DFT results

With r2SCAN with HSE06 band edges, we obtain for the Hg self-interstitial in HgBeSe$_2$ (I$\bar{4}$2d, no. 122) (remark: further charges may be stable) a (+2/0) transition level above the valence band of 1.51 eV and a (+2/0) transition level below the conduction band of 0.35 eV.

Calculations on a complex of the O self-interstitial and Ge substituting for La in A-La$_2$O$_3$ with r²SCAN (remark: the host may rearrange around Ge_La–O_i(-3)) yield a (-1/-3) transition level above the valence band of 3.01 eV.

Calculations on O substituting for P in AgP$_{15}$ (P$\bar{1}$, no. 2) (2i site at (0.37, 0.55, 0.63)) with HSE06 yield a (+1/-1) transition level above the valence band of 1.29 eV and a (+1/-1) transition level below the conduction band of 0.36 eV.

With HSE06, we obtain for a missing S atom in Bi$_3$In$_5$S$_{12}$ (C2/m, no. 12) (4i site at (0.19, 0, 0.35)) (remark: further charges may be stable) a (+2/0) transition level above the valence band of 1.63 eV and a (+2/0) transition level below the conduction band of 0.45 eV.

Calculations on I substituting for Se in Rb$_4$Th$_2$(P$_2$Se$_6$)$_3$ (P$\bar{1}$, no. 2) (2i site at (0.27, 0.03, 0.98)) with r2SCAN+rVV10 with HSE06 band edges (remark: further charges may be stable) yield a (+1/-1) transition level above the valence band of 1.22 eV and a (+1/-1) transition level below the conduction band of 1.11 eV.

With DD-RSH-CAM, we obtain for a missing O atom in Ba$_2$HfO$_4$ (I4/mmm, no. 139) (crystallographic site 4e, x/a = 0, y/b = 0, z/c = 0.16) (remark: further charges may be stable) a (+2/+1) double donor level above the valence band of 3.62 eV, a (+2/+1) double donor level below the conduction band of 2.47 eV, a (+1/0) donor level above the valence band of 4.92 eV and a (+1/0) donor level below the conduction band of 1.17 eV.

With HSE06, we obtain for a complex of H at an interstitial site and Zr substituting for Al in corundum (Al$_2$O$_3$) a (+2/0) transition level above the valence band of 4.26 eV, a (+2/0) transition level below the conduction band of 3.85 eV, a (0/-1) acceptor level above the valence band of 6.98 eV, a (0/-1) acceptor level below the conduction band of 1.13 eV, a (-1/-2) double acceptor level above the valence band of 8.00 eV and a (-1/-2) double acceptor level below the conduction band of 0.11 eV.

Calculations on F substituting for O in Sr$_2$In$_2$O$_5$ (C2/m, no. 12) (2a (0, 0, 0)) with HSE06 yield a (+1/0) donor level above the valence band of 3.01 eV and a (+1/0) donor level below the conduction band of 0.02 eV.